tetragonal Pb2Hg3Se5 (#119) by DFT-LDA → enthalpy of formation -0.2 eV/atom
orthorhombic TiCoNi2Al2 (#38) by r²SCAN+rVV10 (remark: doubtful: it includes the strain energy of another functional's geometry) → enthalpy of formation -0.4 eV/atom
cubic Ta4AlTe4Se4 (#216) by r2SCAN meta-GGA → enthalpy of formation -0.7 eV/atom
rhombohedral Mn2PI (#166) by MACE-MPA-0 (machine-learned potential) → enthalpy of formation -0.2 eV/atom
tetragonal Sr3NbHf2O9 (#123) by DFT (PBEsol) (remark: doubtful: it includes the strain energy of another functional's geometry) → enthalpy of formation -3.2 eV/atom
orthorhombic Zn3SO2 (#36) by PBEsol+D3(BJ) (remark: doubtful: it includes the strain energy of another functional's geometry) → enthalpy of formation -1.2 eV/atom
orthorhombic ZnFeNiO4 (#74) by r2SCAN meta-GGA (remark: doubtful: it includes the strain energy of another functional's geometry) → enthalpy of formation -1.4 eV/atom
orthorhombic ordered W0.5Mo0.5N (#58) by PET-OMat-S (machine-learned potential) → enthalpy of formation -0.4 eV/atom
CuTaO3 (R-3c) by DFT-LDA → enthalpy of formation -2.4 eV/atom
monoclinic Fe6ZnSn (#10) by DFT-LDA → enthalpy of formation 0.2 eV/atom
tetragonal Ca4InBi (#99) by r²SCAN+rVV10 (remark: doubtful: it includes the strain energy of another functional's geometry) → enthalpy of formation -0.6 eV/atom
PbGe3 (P3m1) by LAK (remark: doubtful: it includes the strain energy of another functional's geometry) → enthalpy of formation 0.2 eV/atom
monoclinic PtNiSi2 (#9) by PET-OMat-S (machine-learned potential) → enthalpy of formation -0.6 eV/atom
tetragonal Ti2MnFe (#123) by MACE-MPA-0 (machine-learned potential) → enthalpy of formation -0.4 eV/atom
rhombohedral ordered PtAs1.75Sb0.25 (#146) by MACE-MPA-0 (machine-learned potential) → enthalpy of formation -0.5 eV/atom
monoclinic HfSnS2Se2 (#6) by DFT-LDA (remark: doubtful: it includes the strain energy of another functional's geometry) → enthalpy of formation -0.9 eV/atom
tetragonal Mn2AuAl (#123) by MACE-MPA-0 (machine-learned potential) → enthalpy of formation -0.1 eV/atom
orthorhombic SrGe6N8 (#44) by AM05 (remark: doubtful: it includes the strain energy of another functional's geometry) → enthalpy of formation -0.2 eV/atom
SrAl2HfO6 (I-42m) by AM05 (remark: doubtful: it includes the strain energy of another functional's geometry) → enthalpy of formation -3.1 eV/atom
orthorhombic KMnCrF6 (#74) by PBE+U → enthalpy of formation -3.1 eV/atom
rhombohedral InGaSe3 (#167) by rSCAN (remark: doubtful: it includes the strain energy of another functional's geometry) → enthalpy of formation -0.4 eV/atom
Y2InGaN4 (R3m) by DFT (PBEsol) → enthalpy of formation -0.8 eV/atom
monoclinic HfWO5 (#5) by DFT (PBEsol) → enthalpy of formation -2.7 eV/atom
W2SSe3 (P-3m1), P-3m1 order with 20% unlike pairs by DFT-LDA (remark: doubtful: it includes the strain energy of another functional's geometry) → enthalpy of formation -0.7 eV/atom
Sr3Hf2SnO9 (P-3m1) by DFT (PBEsol) → enthalpy of formation -3.1 eV/atom
TaCoCu (Imma) by optB88-vdW (remark: doubtful: it includes the strain energy of another functional's geometry) → enthalpy of formation 0.0 eV/atom
monoclinic ordered Ga0.5Al0.5N (#6) by PET-OMat-S (machine-learned potential) → enthalpy of formation -0.6 eV/atom
monoclinic Nb3TiSe8 (#12) by DFT (PBE) → enthalpy of formation -0.7 eV/atom
hexagonal Sc2YAlO6 (#187) by r2SCAN meta-GGA → enthalpy of formation -3.5 eV/atom
rhombohedral ordered In0.6Ga0.4Sb0.4As0.6 (#160) by r²SCAN+D3(BJ) (remark: doubtful: it includes the strain energy of another functional's geometry) → enthalpy of formation -0.3 eV/atom
MnCoPt6 (Pmm2) by MACE-MPA-0 (machine-learned potential) → enthalpy of formation -0.1 eV/atom
cubic Al2Ru (#225) by DFT (PBEsol) → enthalpy of formation -0.3 eV/atom